DFT results

## cubic BN (F-43m) with a 3.12% Cd fraction on the B sublattice (2.7×10²¹ cm⁻³), periodic array of neutral dopants, at the undoped r2SCAN lattice, no spin-orbit coupling
HSE06 on r²SCAN geometries results
remark: not checked against measurements; one dopant per cell can't show mixed charge states
number of free carriers per dopant in the host's bands: 0.00

## AlAs (F-43m) with 6.25% of the Al atoms replaced by Ge (1.4×10²¹ cm⁻³), periodic array of neutral dopants, at the undoped r2SCAN lattice, no spin-orbit coupling
LAK on r²SCAN geometries results
remark: not checked against measurements; one dopant per cell can't show mixed charge states
number of free carriers per dopant in the host's bands: 0.00

## β-Ga2O3 (C2/m) with substitutional Mn_Ga at a concentration of 3.2×10²¹ cm⁻³ (8.33% of Ga sites), periodic array of neutral dopants, site beside 6 O, at the undoped r2SCAN lattice, site symmetry m, no spin-orbit coupling
LAK on r²SCAN geometries results
remark: not checked against measurements; another form is close in energy, and other methods may prefer it; one dopant per cell can't show mixed charge states
number of free carriers per dopant in the host's bands: 0.00

## 4H-SiC (P63mc) with Te on 1.56% of the C sites (7.6×10²⁰ cm⁻³), periodic array of neutral dopants, site beside 4 Si (hexagonal), at the undoped r2SCAN lattice, site symmetry m, no spin-orbit coupling
TASK on r²SCAN geometries results
remark: not checked against measurements; another form is close in energy, and other methods may prefer it; one dopant per cell can't show mixed charge states
number of free carriers per dopant in the host's bands: 0.00

## InGaZnO4 (space group R3m) doped with 1.4×10²¹ cm⁻³ As on 11.1% of the Ga sites, crystal with Ga and Zn in separate layers, periodic array of neutral dopants, at the undoped r2SCAN lattice, site symmetry m, no spin-orbit coupling
HSE06 on r²SCAN geometries results
remark: not checked against measurements; another form is close in energy, and other methods may prefer it; one dopant per cell can't show mixed charge states
number of free carriers per dopant in the host's bands: 0.00

## 2H-WSe2 (P63/mmc) with Si on 2.08% of the Se sites (6.7×10²⁰ cm⁻³), bulk layered crystal, periodic array of neutral dopants, at the undoped r2SCAN+rVV10 lattice, no spin-orbit coupling
LAK on r²SCAN+rVV10 geometries results
remark: not checked against measurements; one dopant per cell can't show mixed charge states
number of free carriers per dopant in the host's bands: 0.00

## InGaZnO4 (space group R3m) doped with 1.4×10²¹ cm⁻³ S on 2.78% of the O sites, crystal with Ga and Zn in separate layers, periodic array of neutral dopants, site beside 1 Ga and 3 Zn, at the undoped r2SCAN lattice, site symmetry m, no spin-orbit coupling
r2SCAN results
remark: not checked against measurements; another form is close in energy, and other methods may prefer it
number of free carriers per dopant in the host's bands: 0.00

## In2O3 (Ia-3) with Y on 1.56% of the In sites (4.8×10²⁰ cm⁻³), periodic array of neutral dopants, site beside 6 O, at the undoped r2SCAN lattice, site symmetry 2, no spin-orbit coupling
r2SCAN results
remark: not checked against measurements; another form is close in energy, and other methods may prefer it
number of free carriers per dopant in the host's bands: 0.00

## Zn2SnO4 (P4122) with 12.5% of the Zn sites occupied by Si (3.1×10²¹ cm⁻³), periodic array of neutral dopants, site beside 4 O, at the undoped r2SCAN lattice, site symmetry 1, no spin-orbit coupling
LAK on r²SCAN geometries results
remark: not checked against measurements; the host is distorted throughout the cell; one dopant per cell can't show mixed charge states
number of free carriers per dopant in the host's bands: 0.00

## C2/m β-Ga2O3 with 1.11% S substitution on the O sublattice (6.3×10²⁰ dopants/cm³), periodic array of neutral dopants, site beside 3 Ga (1 of them tetrahedral), at the undoped r2SCAN lattice, no spin-orbit coupling
TASK on r²SCAN geometries results
remark: not checked against measurements
number of free carriers per dopant in the host's bands: 0.00

## Zn-site-doped ZnTe (F-43m) with 2.8×10²⁰ In atoms per cm³ (1.56% of that sublattice), periodic array of neutral dopants, at the undoped r2SCAN+rVV10 lattice, no spin-orbit coupling
TASK on r²SCAN geometries results
remark: not checked against measurements; one dopant per cell can't show mixed charge states
number of free carriers per dopant in the host's bands: 0.00

## diamond (Fd-3m) with Ge_C defects at a concentration of 1.4×10²¹ cm⁻³ (site fraction 0.781%), periodic array of neutral dopants, at the undoped r2SCAN lattice, no spin-orbit coupling
LAK on r²SCAN geometries results
remark: not checked against measurements
number of free carriers per dopant in the host's bands: 0.00

## 2H-MoTe2 (P63/mmc) with Se on 1% of the Te sites (2.6×10²⁰ cm⁻³), bulk layered crystal, periodic array of neutral dopants, at the undoped r2SCAN+rVV10 lattice, no spin-orbit coupling
LAK on r²SCAN+rVV10 geometries results
remark: not checked against measurements
number of free carriers per dopant in the host's bands: 0.00

## 4H-SiC:N (P63mc, 0.781% of Si sites, [N] = 3.8×10²⁰ cm⁻³), periodic array of neutral dopants, site beside 4 C (quasi-cubic), at the undoped r2SCAN lattice, site symmetry m, no spin-orbit coupling
LAK on r²SCAN geometries results
remark: not checked against measurements; another form is close in energy, and other methods may prefer it; one dopant per cell can't show mixed charge states
number of free carriers per dopant in the host's bands: 0.00

## GaN (space group P6_3mc) doped with 6.1×10²⁰ cm⁻³ of Pb replacing 1.39% of the Ga atoms, periodic array of neutral dopants, at the undoped r2SCAN lattice, no spin-orbit coupling
LAK on r²SCAN geometries results
remark: not checked against measurements; one dopant per cell can't show mixed charge states
number of free carriers per dopant in the host's bands: 0.00

## WSe2 (2H polytype, P63/mmc) containing 6.7×10²⁰ Mn atoms per cm³ on 4.17% of its W lattice sites, bulk layered crystal, periodic array of neutral dopants, at the undoped r2SCAN+rVV10 lattice, site symmetry mm2, no spin-orbit coupling
TASK on r²SCAN+rVV10 geometries results
remark: not checked against measurements; another form is close in energy, and other methods may prefer it; one dopant per cell can't show mixed charge states
number of free carriers per dopant in the host's bands: 0.00

## P4̅m2 InAlP2 with O at 6.8×10²⁰ cm⁻³ on 3.12% of P sites, ordered alloy, periodic array of neutral dopants, at the undoped r2SCAN lattice, no spin-orbit coupling
TASK on r²SCAN geometries results
remark: not checked against measurements; one dopant per cell can't show mixed charge states
number of free carriers per dopant in the host's bands: 0.00

## As-site-doped InAs (F-43m) with 5.6×10²⁰ P atoms per cm³ (3.12% of that sublattice), periodic array of neutral dopants, at the undoped r2SCAN+rVV10 lattice, no spin-orbit coupling
TASK on r²SCAN geometries results
remark: not checked against measurements
number of free carriers per dopant in the host's bands: 0.00

## α-Ga2O3 (R-3c) containing 2.6×10²¹ cm⁻³ substitutional Sb on Ga sites (6.25% site fraction), periodic array of neutral dopants, at the undoped r2SCAN lattice, no spin-orbit coupling
LAK on r²SCAN geometries results
remark: not checked against measurements; one dopant per cell can't show mixed charge states
number of free carriers per dopant in the host's bands: 0.00

## MoSe2 (2H polytype, P63/mmc) containing 6.7×10²⁰ O atoms per cm³ on 2.08% of its Se lattice sites, bulk layered crystal, periodic array of neutral dopants, at the undoped r2SCAN+rVV10 lattice, no spin-orbit coupling
TASK on r²SCAN+rVV10 geometries results
remark: not checked against measurements
number of free carriers per dopant in the host's bands: 0.00

## GaP (F-43m) with C on 6.25% of the Ga sites (1.5×10²¹ cm⁻³), periodic array of neutral dopants, at the undoped r2SCAN lattice, no spin-orbit coupling
HSE06 on r²SCAN geometries results
remark: not checked against measurements; one dopant per cell can't show mixed charge states
number of free carriers per dopant in the host's bands: 0.00

## magnesium-doped 4H-SiC (P6_3mc) containing 3.0×10²¹ cm⁻³ of substitutional Mg_C (6.25% of that sublattice), periodic array of neutral dopants, site beside 4 Si (quasi-cubic), at the undoped r2SCAN lattice, site symmetry 1, no spin-orbit coupling
r2SCAN results
remark: not checked against measurements; the structure may be peculiar to so small a cell; another form is close in energy, and other methods may prefer it; one dopant per cell can't show mixed charge states
number of free carriers per dopant in the host's bands: 0.00

## Zn2SnO4 (P4122) with 25% of the Sn sites occupied by Ti (3.1×10²¹ cm⁻³), periodic array of neutral dopants, at the undoped r2SCAN lattice, no spin-orbit coupling
r2SCAN results
remark: not checked against measurements
number of free carriers per dopant in the host's bands: 0.00